Simulation summary

formula, space group, theory, remark, energy of mixing from WMoSe4 and WMoTe4 in the P-6m2 structure [meV/atom]
W2Mo2Te5Se3, Pm, LDA, doubtful: it includes the strain energy of another functional's geometry, 17.02